At the HISS level, W in an interstitial position (W_i) in 4H-SiC (P6_3mc) (total spin moment of 0 μB in the +2 charge state and 1 μB in the +1 charge state) shows a mass-weighted displacement ΔQ between the charge states (+2/+1) of 2.29 amu^½ Å and a largest displacement of an atom between the charge states (+2/+1) of 0.25 Å.
According to HISS, C on O's site in monoclinic HfO2 (P21/c) (on the O site with 3 Hf neighbours at a mean 2.08 Å, net spin 1 μB at charge +1 and 0 μB at charge 0, in a metastable form at charge 0) (remark: it has rearranged away from the named sites; one charge is never the lowest (negative U)) has a mass-weighted displacement ΔQ between the charge states (+1/0) of 5.13 amu^½ Å and a largest displacement of an atom between the charge states (+1/0) of 0.50 Å.
According to HISS, F on N's site in wurtzite GaN (P63mc) (net spin 1 μB at charge +1 and 0 μB at charge 0) (remark: one charge is never the lowest (negative U)) has a mass-weighted displacement ΔQ between the charge states (+1/0) of 5.34 amu^½ Å and a largest displacement of an atom between the charge states (+1/0) of 0.49 Å.
At the DFT (r2SCAN) level, Al on Zr's site in monoclinic ZrO2 (P21/c) (net spin 2 μB at charge +1 and 1 μB at charge 0) (remark: the same atoms are lower as another defect) shows a mass-weighted displacement ΔQ between the charge states (+1/0) of 1.92 amu^½ Å and a largest displacement of an atom between the charge states (+1/0) of 0.14 Å.
According to hybrid DFT (HSE06), substitutional As on the N site (AsN) in beta-Si3N4 (P6_3/m) (3-fold Si-coordinated N site, mean distance 1.74 Å, total magnetic moment 1 μB for q = -1 and 0 μB for q = -2, metastable configuration for q = -2) (remark: one charge is never the lowest (negative U)) has a mass-weighted displacement ΔQ between the charge states (-1/-2) of 2.71 amu^½ Å and a largest displacement of an atom between the charge states (-1/-2) of 0.26 Å.
At the DFT (r2SCAN) level, substitutional Ca on the Al site (CaAl) in α-Al2O3 (R-3c) (total spin moment of 2 μB in the +1 charge state and 1 μB in the 0 charge state) shows a mass-weighted displacement ΔQ between the charge states (+1/0) of 1.09 amu^½ Å and a largest displacement of an atom between the charge states (+1/0) of 0.10 Å.
According to hybrid DFT (HSE06), substitutional Ir on the Ga site (IrGa) in ZnGaInO4 (P2/m) (ordered-cation model, N↑ − N↓ equivalent to 1 μB at q = +1 and 2 μB at q = 0) has a mass-weighted displacement ΔQ between the charge states (+1/0) of 2.17 amu^½ Å and a largest displacement of an atom between the charge states (+1/0) of 0.22 Å.
At the HISS level, a Sn-vacancy complex (VSi–SnSi) in Si (total spin moment of 2 μB in the 0 charge state and 1 μB in the -1 charge state) (remark: it has rearranged away from the named sites; the spin is unsure) shows a mass-weighted displacement ΔQ between the charge states (0/-1) of 4.35 amu^½ Å and a largest displacement of an atom between the charge states (0/-1) of 0.38 Å.
According to DFT (r2SCAN), Y on Hf's site in HfZrO4 (Pc) (net spin 2 μB at charge +1 and 1 μB at charge 0, in a metastable form at charge 0) (remark: the same atoms are lower as another defect; one charge would lose its carrier to a band) has a mass-weighted displacement ΔQ between the charge states (+1/0) of 2.54 amu^½ Å and a largest displacement of an atom between the charge states (+1/0) of 0.13 Å.
According to hybrid DFT (HSE06), As on O's site in β-Ga2O3 (C2/m) (on the O site with 4 Ga neighbours at a mean 2.01 Å, net spin 0 μB at charge +5 and 1 μB at charge +4) (remark: it has rearranged away from the named sites; the same atoms are lower as another defect; one charge is never the lowest (negative U); an unsure charge correction) has a mass-weighted displacement ΔQ between the charge states (+5/+4) of 3.89 amu^½ Å and a largest displacement of an atom between the charge states (+5/+4) of 0.27 Å.
According to hybrid DFT (HSE06), interstitial H near the interface of Al2O3 on Al0.25Ga0.75N(0001) (3.8 Å into the amorphous Al2O3 from interface 1, the Ga face, (0001), of Al0.25Ga0.75N against Al2O3, bonded to 1 O at charge +1, bonded to 2 Al at charge -1) (remark: one site in one model; its depth differs with its charge; this method missed its lab check; includes rebonding) has a mass-weighted displacement ΔQ between the charge states (+1/-1) of 8.0 amu^½ Å.
At the DD-r2SCAN level, substitutional Ag on the Ti site (AgTi) in rutile (TiO2) (total spin moment of 1 μB in the -2 charge state and 0 μB in the -3 charge state) (remark: depends on the cell's size) shows a mass-weighted displacement ΔQ between the charge states (-2/-3) of 1.70 amu^½ Å and a largest displacement of an atom between the charge states (-2/-3) of 0.16 Å.
At the hybrid DFT (HSE06) level, V_O near the a-HfO2/a-InGa3Zn2O8 interface (z = 0.7 Å into a-InGa3Zn2O8 (z = 0 at interface 1), bonding neighbors: 1 Ga, 1 Hf, 1 Zn) (remark: one site in one model; one charge is only metastable; the glass itself may hold the carrier; a nearby site is lower; a lower state of another sort isn't counted; not converged with the cell's size; a lower structure may be missing; this method missed its lab check; includes rebonding) shows a mass-weighted displacement ΔQ between the charge states (+2/0) of 23.8 amu^½ Å.
According to hybrid DFT (HSE06), an N dangling bond (backed by two Si) near the interface of Si3N4 on Si(001) (0.1 Å into the amorphous Si3N4 from interface 2) (remark: one site in one model; one charge is only metastable; the glass itself may hold the carrier; this method missed its lab check; includes rebonding) has a mass-weighted displacement ΔQ between the charge states (+1/0) of 5.6 amu^½ Å.
At the HISS level, a Be substitutional (BeC) in cubic diamond (C) (total spin moment of 1 μB in the -1 charge state and 0 μB in the -2 charge state) shows a mass-weighted displacement ΔQ between the charge states (-1/-2) of 0.49 amu^½ Å and a largest displacement of an atom between the charge states (-1/-2) of 0.11 Å.
At the HISS level, the vacancy–Si complex (VAs–SiGa) in GaAs (total spin moment of 1 μB in the +1 charge state and 0 μB in the 0 charge state) (remark: one charge is never the lowest (negative U)) shows a mass-weighted displacement ΔQ between the charge states (+1/0) of 2.89 amu^½ Å and a largest displacement of an atom between the charge states (+1/0) of 0.31 Å.